r²SCAN predicts that As₂Ni₄Y in P4₂/mnm has a mean Bader basin volume (Y) of 14.0 Å³, a mean Bader basin volume (Ni) of 12.0 Å³ and a mean Bader basin volume (As) of 17.6 Å³. r²SCAN predicts that Al₂NiTi in P4/mmm has a mean Bader basin volume (Ti) of 10.9 Å³, a mean Bader basin volume (Ni) of 18.3 Å³ and a mean Bader basin volume (Al) of 13.4 Å³. r²SCAN gives Ir₃ScTi₂ in P4/mmm a mean Bader basin volume (Sc) of 10.1 Å³, a mean Bader basin volume (Ti) of 8.7 Å³ and a mean Bader basin volume (Ir) of 21.9 Å³. r²SCAN predicts that CrNiRhPt in Pmmm has a mean Bader basin volume (Cr) of 9.5 Å³, a mean Bader basin volume (Ni) of 10.8 Å³, a mean Bader basin volume (Rh) of 15.2 Å³ and a mean Bader basin volume (Pt) of 17.6 Å³. r²SCAN gives CoMg₂Pt₉ in P4/mmm a mean Bader basin volume (Mg) of 4.9 Å³, a mean Bader basin volume (Co) of 9.7 Å³ and a mean Bader basin volume (Pt) of 17.7 Å³. r²SCAN predicts that La3RuPd2 in P4/mmm has a mean Bader basin volume (La) of 21.7 Å³, a mean Bader basin volume (Ru) of 25.8 Å³ and a mean Bader basin volume (Pd) of 26.2 Å³. r²SCAN predicts that Cu₂Pt₉Ta in P4/mmm has a mean Bader basin volume (Ta) of 11.3 Å³, a mean Bader basin volume (Pt) of 16.3 Å³ and a mean Bader basin volume (Cu) of 10.2 Å³. r²SCAN predicts that FeZn4 in I4/m has a mean Bader basin volume (Fe) of 13.2 Å³ and a mean Bader basin volume (Zn) of 13.4 Å³. r²SCAN gives Ge₄Ni₃Y₂ in Cmce a mean Bader basin volume (Y) of 14.6 Å³, a mean Bader basin volume (Ni) of 13.9 Å³ and a mean Bader basin volume (Ge) of 18.4 Å³. r2SCAN+rVV10 predicts that LaVSb3 in Pbcm has a mean Bader basin volume (La) of 23.0 Å³, a mean Bader basin volume (V) of 12.7 Å³ and a mean Bader basin volume (Sb) of 31.2 Å³. r²SCAN gives Dy2Mn3Cu9P7 in P-6 a mean Bader basin volume (Dy) of 15.4 Å³, a mean Bader basin volume (Mn) of 11.1 Å³, a mean Bader basin volume (Cu) of 11.7 Å³ and a mean Bader basin volume (P) of 18.1 Å³. r²SCAN predicts that SrZnAs2 in Pnma has a mean Bader basin volume (Sr) of 19.3 Å³, a mean Bader basin volume (Zn) of 14.3 Å³ and a mean Bader basin volume (As) of 29.4 Å³. r²SCAN predicts that GaMgSc₂ in Fm-3m has a mean Bader basin volume (Sc) of 14.3 Å³, a mean Bader basin volume (Mg) of 12.3 Å³ and a mean Bader basin volume (Ga) of 39.9 Å³. r²SCAN predicts that Al₄La₃ in Cmcm has a mean Bader basin volume (La) of 26.9 Å³ and a mean Bader basin volume (Al) of 26.6 Å³. r2SCAN+rVV10 gives Tl6SeSF2 in P1 a mean Bader basin volume (Tl) of 30.1 Å³, a mean Bader basin volume (Se) of 31.9 Å³, a mean Bader basin volume (S) of 27.2 Å³ and a mean Bader basin volume (F) of 13.8 Å³. r²SCAN predicts that Ta3Mo4Cr in P4/mmm has a mean Bader basin volume (Ta) of 15.2 Å³, a mean Bader basin volume (Mo) of 17.4 Å³ and a mean Bader basin volume (Cr) of 12.2 Å³. r²SCAN predicts that CCo₂FeZn in C2/m has a mean Bader basin volume (Fe) of 10.8 Å³, a mean Bader basin volume (Co) of 11.0 Å³, a mean Bader basin volume (Zn) of 12.8 Å³ and a mean Bader basin volume (C) of 8.6 Å³. r2SCAN+rVV10 predicts that Ca₆SSe₅ in C2/m has a mean Bader basin volume (Ca) of 13.7 Å³, a mean Bader basin volume (Se) of 37.4 Å³ and a mean Bader basin volume (S) of 34.3 Å³. r²SCAN predicts that Ga₆ScTi₅ in C2/m has a mean Bader basin volume (Sc) of 11.2 Å³, a mean Bader basin volume (Ti) of 12.2 Å³ and a mean Bader basin volume (Ga) of 19.9 Å³. r2SCAN+rVV10 gives TlAgInCl6 in C2 a mean Bader basin volume (Tl) of 31.2 Å³, a mean Bader basin volume (Ag) of 16.9 Å³, a mean Bader basin volume (In) of 13.8 Å³ and a mean Bader basin volume (Cl) of 31.4 Å³. r²SCAN predicts that B₄Mn₃MoW₂ in Amm2 has a mean Bader basin volume (W) of 13.1 Å³, a mean Bader basin volume (Mo) of 12.5 Å³, a mean Bader basin volume (Mn) of 9.7 Å³ and a mean Bader basin volume (B) of 8.7 Å³. r²SCAN predicts that AlF₅Ge in Immm has a mean Bader basin volume (Al) of 3.0 Å³, a mean Bader basin volume (Ge) of 14.5 Å³ and a mean Bader basin volume (F) of 15.1 Å³. r2SCAN+rVV10 predicts that Ba₂(H₂PO₃)₂(C₂O₄) in C2/c has a mean Bader basin volume (Ba) of 23.7 Å³, a mean Bader basin volume (H) of 4.8 Å³, a mean Bader basin volume (C) of 5.0 Å³, a mean Bader basin volume (P) of 3.6 Å³ and a mean Bader basin volume (O) of 16.0 Å³. r²SCAN predicts that Ba₃Sn₂Sr in Ibam has a mean Bader basin volume (Ba) of 35.9 Å³, a mean Bader basin volume (Sr) of 23.9 Å³ and a mean Bader basin volume (Sn) of 67.4 Å³.